Formula & Symmetry & System & Theory & Remark & Result \\
\hline
gas-phase dissociative ionization e⁻ + Sn(OH)(Me-amd) → Sn(OH)⁺ + Me-amd + 2 e⁻ & - & Me-amd: N,N'-dimethylacetamidinato & PBE0-D3(BJ)//ωB97X-D3(BJ) & not checked against measurements & thermochemical threshold at 0 K 10.15 eV \\
beta-Si3N4 & P63/m & C on Si's site next to interstitial H, net spin 1 μB at charge -2 and 0 μB at charge -3, in a metastable form at charge -3 & HISS & it has rearranged away from the named sites; one charge is never the lowest (negative U); such barriers missed their lab check, and real ones can be far lower & ΔE_b for electron capture, q = -2 (classical, from potential energy curves along the configuration coordinate) 0.02 eV; non-radiative electron-capture barrier by Marcus theory, starting from charge state -2 0.02 eV; non-radiative hole-capture barrier by Marcus theory, starting from charge state -3 1.08 eV \\
*CH₂C(O)CHC(CH)O + *O → *CH₂C(O)CHC(C)O + *OH on Rh(211) & - & - & RPBE//rev-vdW-DF2 & - & E_TS − E_IS, with the reactants adsorbed separately as the initial state 1.42 eV \\
a (100) superlattice of rutile TiO2 and GeO2 & - & 3 and 3 cation planes in turn, stress-free, space group P2/m, the ideal rutile cell's axes, single domain at 0 K and fixed strain & LDA & the same calculation in r2SCAN+rVV10 missed its lab check; undoped rutile TiO2 comes out much too soft & cross-plane relative permittivity ε_r between applied fields of ±1 MV/cm 26.7; field-induced out-of-plane polarization at 1 MV/cm 2.27 μC/cm2; W_st (1 MV/cm, E ⊥ layers) 1.13 J/cm³ \\
gas-phase dissociative ionization e⁻ + nPrCOOH → CH3CH2CHC(O)OH⁺ (rearranged) + H + 2 e⁻ & - & parent molecule: butyric acid & B2GP-PLYP-D3(BJ)//ωB97X-D3(BJ) & this method's mean absolute error is over its lab check's limit & thermochemical threshold at 0 K 10.54 eV \\
adsorbate-free Ge(001)-(2×1) & - & reaction SiH3Cl(g) → SiH2Cl* + H* (dissociative adsorption) at neighbouring atoms of two dimers in one row (bare Ge and bare Ge), in-plane supercell area 2.56 nm² & rev-vdW-DF2//r2SCAN+rVV10 & r2SCAN+rVV10 missed its lab check on barriers & activation energy from the adsorbed state 0.51 eV; TS energy vs. separated reactants 0.18 eV; reverse reaction barrier 1.22 eV; overall activation energy, largest rise from any state to a later one 0.51 eV \\
gas-phase dissociative ionization e⁻ + BuPO3H2 → CH3CHCH2CH2P(O)(OH)2⁺ (rearranged) + H + 2 e⁻ & - & parent molecule: butylphosphonic acid & B2GP-PLYP-D3(BJ)//ωB97X-D3(BJ) & not checked against measurements & thermochemical threshold at 0 K 9.72 eV \\
GaBr⁻ formation by electron attachment to gas-phase GaClBr with loss of a neutral chlorine atom & - & - & ωB97M-V//ωB97X-D3(BJ) & not checked against measurements & thermochemical threshold at 0 K 1.75 eV \\
clean NiAl(110) & - & etch step SF6(g) → 2 F (each on 1 Al) + SF4 (on 1 Ni), where the SF4 is held only through its F, with no bond from its S to the surface (SF6 breaking its S-F bond), 0.92 nm² slab cell & r2SCAN+rVV10 & a structure isn't fully relaxed & transition-state Bader charge of the reacting Ni atom -1.82 e; transition-state Bader charge of the reacting S atom 3.63 e; transition-state Bader charge of the reacting F atom -0.71 e \\
aqueous-phase reaction of OH⁻ with SiH₂(OH)-SiF₃ (Si cluster model) that breaks the Si-Si bond & - & microsolvated by 3 extra waters, 1 mol/L etchant, associative route & LC-ωPBE-D3(BJ)/SMD//B3LYP-D4 & this method missed its lab check & Gibbs free energy of the product complex relative to the separated reactants at 25 °C -98.7 kJ mol⁻¹ \\
Cu(110) with one Cu atom 3.7 Å below the surface replaced by Cl & - & - & rev-vdW-DF2 & this method missed its lab check on pure metals & reaction energy for substituting Cl for Cu, consuming HCl(g) and yielding ½ H₂(g) and Cu(s) 2.15 eV \\
clean Mo(110) surface & - & reaction HfI4 → HfI3* + I*, in-plane cell area 1.12 nm² & optB88-vdW//r2SCAN+rVV10 & not checked against measurements; the path is probably at a poor site & adsorbed-product state energy with respect to the isolated reactants (with annealing of the surface) -4.69 eV \\
RhBe & Pm-3m & - & r2SCAN+SOC & not checked against measurements & ρλ at constant λ 5.44 ×10⁻¹⁶ Ω m² \\
the gas-phase silylation Ru(Me-amd)2(CO)2 + Si2H6 → Ru(Me-amd)(SiH3)(CO)2 + SiH3N(C(CH3)(NCH3))(CH3) & - & Me-amd: N,N'-dimethylacetamidinate & transition-state theory with Eckart tunneling on r2SCAN-D4//ωB97X-D3(BJ) & not checked against measurements & log₁₀ of the rate coefficient in cm³ molecule⁻¹ s⁻¹ at 100 °C in the high-pressure limit -31.2; log₁₀ of the rate coefficient in cm³ molecule⁻¹ s⁻¹ at 200 °C in the high-pressure limit -28.0; log₁₀ of the rate coefficient in cm³ molecule⁻¹ s⁻¹ at 300 °C in the high-pressure limit -25.9; log₁₀ of the rate coefficient in cm³ molecule⁻¹ s⁻¹ at 400 °C in the high-pressure limit -24.4 \\
free-standing (011) slab of polar orthorhombic (Pca21) ZrO₂ with 8 cation layers & - & polar axis along c, 1 NH₃ adsorbed on each surface per 38 Å² cell & r2SCAN+rVV10 & not checked against measurements; it may have no barrier to the lower form; sensitive to the arrangement of H; only metastable; the k-mesh can miss a band edge & electron affinity from the bulk CBM at the positive polar surface 1.19 eV; EA (bulk band edge, negative polar face) 3.13 eV \\
gaseous In(MeCp)Me⁻ & - & singlet, rearranged, anion of: methyl(methylcyclopentadienyl)indium & ωB97X-D3(BJ) & - & zero-point vibrational energy 3.897 eV \\
wurtzite Al₀.₆₇Sc₀.₃₃N(0001) capacitor with short-circuited Pt(001) electrodes & - & thickness 8 cation layers, zigzag-chain ordering of the minority cation, fcc-Pt strained to the film's in-plane lattice, single domain, abrupt interfaces, P pointing from the first layer to the last & r2SCAN+rVV10 & not checked against measurements; the electrode is strained by up to 5.8% & polar cation–anion off-centring along the film normal in cation layer 1 0.43 Å; polar cation–anion off-centring along the film normal in cation layer 2 0.50 Å; polar cation–anion off-centring along the film normal in cation layer 3 0.50 Å; polar cation–anion off-centring along the film normal in cation layer 4 0.51 Å; polar cation–anion off-centring along the film normal in cation layer 5 0.50 Å; polar cation–anion off-centring along the film normal in cation layer 6 0.49 Å \\
slab model of the tetragonal HfO₂ (100) surface (P42/nmc, free-standing, 8 cation layers) & - & indices for (a, b, c) = (3.6, 3.6, 5.2) Å, 3 NH₃(ads) per 37 Å² on each side & PBEsol on r2SCAN+rVV10 geometries & not checked against measurements; some molecules are loosely bound and turn easily; sensitive to the arrangement of H & magnitude of the vacuum-level offset between the two faces 0.05 eV \\
atomic Cl adsorbate on the Si-terminated IrSi(011) slab (axis setting b < a < c) & - & - & RPBE//rev-vdW-DF2 & the same calculation in rev-vdW-DF2 missed its lab check & adsorption energy ΔE_ads (exothermic negative) -3.30 eV; reaction energy of formation from gaseous HCl and gaseous H₂ -1.09 eV \\
monoclinic CuAl & C2/m & Al-on-Cu antisite (Al_Cu), β = 125° cell setting, Wyckoff site with 4 equivalent positions per conventional cell, site symmetry m, lowest among such forms found & PBEsol + dilute-defect thermodynamics & not checked against measurements & effective formation energy at 300 °C in the stoichiometric crystal 0.58 eV; effective formation energy at 300 °C with 0.2 at.% excess Al -0.01 eV; effective formation energy at 300 °C with 0.2 at.% excess Cu 0.98 eV \\
CH₃CH dissociation into CH₃ and CH on the Ni-terminated (100) surface of δ-Ni₂Si (lattice axes b < a < c) & - & - & rev-vdW-DF2 & not checked against measurements & energy change of the surface reaction, each species adsorbed on its own 0.30 eV \\
aqueous cleavage of the B-N bond of B(OH)2-NHBH2 (a cluster model of boron nitride) by water (helped by H3PO4) & - & microsolvated by 3 extra waters, 1 mol/L etchant, associative route & B3LYP-D4/C-PCM & this method missed its lab check & free energy rise between the two structures that determine the ωB97M-V barrier (25 °C) 78.6 kJ mol⁻¹ \\
MoONCl* → MoOCl* + N* on the Mo/N-terminated β-Mo₂N(001) surface & - & - & optB88-vdW//rev-vdW-DF2 & this method puts whole depositions too far uphill & energy change of the surface reaction, each species adsorbed on its own -0.24 eV \\
sinoite (Si₂N₂O) & - & Zn incorporated on the Si sublattice (Zn_Si), spin magnetic moments of 1 and 0 μB in charge states -1 and -2, respectively & DD-r2SCAN & such values missed their lab check & vertical PL energy, conduction band electron captured by the defect at q = -1 4.07 eV; vertical photoionisation energy for electron release from charge state -2 6.24 eV; vertical emission energy for radiative hole capture at charge state -2 1.80 eV; vertical photoionisation energy for hole release from charge state -1 3.97 eV \\
amorphous ternary oxide containing indium and zinc in a mole ratio of 1 to 1 & - & Zn atom (bonded to 4 O and 1 H; to 4 O without the defect; 2.17 Å from the defect) at an O vacancy holding one H (charge +1; as H on metal; the missing O was bonded to 1 In and 3 Zn; nearest metals Zn at 1.9 Å, Zn at 2.0 Å, Zn at 2.2 Å, In at 2.4 Å and Zn at 3.0 Å) & r²SCAN & not checked against measurements; a learned potential made the glass; without the cell's charged background, about 0.2 eV higher per unit of positive charge; with the core hole its sign may differ & initial-state Zn 1s core-level binding energy shift relative to the Zn average in the defect-free film 0.46 eV; Zn 1s BE shift (initial state only, same atom, defective minus pristine) 0.64 eV \\
reduced-density amorphous InGaZnO₄ (ρ = 5.24 g cm⁻³) & - & O atom (bonded to 1 In, 1 Ga and 1 Zn; 3.88 Å from the defect) at an O vacancy holding one H (charge +1; as H on metal; the missing O was bonded to 1 In, 1 Ga and 1 Zn; nearest metals Zn at 1.8 Å, In at 2.0 Å, Ga at 2.8 Å, Zn at 3.0 Å and Zn at 3.3 Å) & r²SCAN & such values missed their lab check; a learned potential made the glass; the structure isn't a minimum in HSE06 & nuclear quadrupole coupling constant C_Q of ¹⁷O 4.82 MHz; asymmetry η_Q of the quadrupole coupling tensor 0.69 \\
clean CoO(100) & - & reaction Co* + Hacac(g) → Co(acac)* + H* (on O) at a top Co atom (originally bonded to 5 O), 1.42 nm² slab cell & RPBE//r2SCAN+rVV10 & not checked against measurements & ΔE_rxn for the ligand-uptake step 0.03 eV \\
a-SiO₂ surface, F surface density 4.1 nm⁻² & - & ligand transfer F* + Hhfac → hfac* + HF, which hands hfac to a top Si atom (originally bonded to 3 O and 1 F), 1.45 nm² slab cell & transition-state theory on RPBE//r2SCAN+rVV10 & r2SCAN+rVV10 missed its lab check on barriers; a lower path may exist; one patch of a glass that a learned potential made & log10 of the pseudo-first-order rate constant in s⁻¹ per free site, from the gas at 1 Torr and 150 °C -22.2; log10 of the pseudo-first-order rate constant in s⁻¹ per free site, from the gas at 1 Torr and 250 °C -18.1; log10 of the pseudo-first-order rate constant in s⁻¹ per free site, from the gas at 1 Torr and 350 °C -15.3 \\
the aqueous cleavage of the Si-N bond of Si(NH2)2(OH)-NHSiH3 (a cluster model of silicon nitride) by water (helped by NH3) & - & 3 further explicit waters, etchant at 1 mol/L, associative path & ωB97M-V/SMD//B3LYP-D4 & this method missed its lab check & electronic energy of INT3 (adduct) relative to the separated reactants -36.0 kJ mol⁻¹; electronic energy of the fourth transition state (hydrogen transfer) relative to the isolated reactants -35.4 kJ mol⁻¹; IM4 adduct electronic energy relative to the sum of the isolated reactant energies -50.7 kJ mol⁻¹; ΔE_elec of TS5 (Si-N bond rupture) relative to infinitely separated reactants -44.7 kJ mol⁻¹; electronic energy of the post-reaction complex with respect to the separated reactants -101.0 kJ mol⁻¹ \\
neutral O atom interacting with a neutral Cu atom in vacuum & - & lowest electronic state found, unrestricted calculation & scalar-relativistic r2SCAN & - & net number of unpaired electrons at 1.5 Å 1 \\
HfZrO4 & Pc & Al on Zr's site, polar orthorhombic phase, Hf and Zr in alternate (001) planes, charge +1, spin 1, about C1 symmetry, nucleus: Hf with 7 O at 2.09 to 2.21 Å, 2.17 Å from the atom with the most spin & DD-PBE0 on HSE06 geometries & a lower, rearranged state exists & Voronoi spin population of the atom -0.012 electrons \\
hexagonal NbN & P6̄m2 & Cu dissolved, rich limits from the elemental reference phases or the onset of spontaneous vacancy formation, neglecting secondary compound phases & PBEsol on r2SCAN geometries & the same calculation in r2SCAN missed its lab check & equilibrium E_a for Nb-vacancy-assisted diffusion from the ground-state site, Nb-rich 5.71 eV; activation energy for N-vacancy-mediated diffusion at equilibrium under Nb-rich conditions, referenced to the most stable site 5.38 eV; activation energy for Nb-vacancy-mediated diffusion at equilibrium under N-rich conditions, referenced to the most stable site 3.04 eV; equilibrium E_a for N-vacancy-assisted diffusion from the ground-state site, N-rich 13.37 eV \\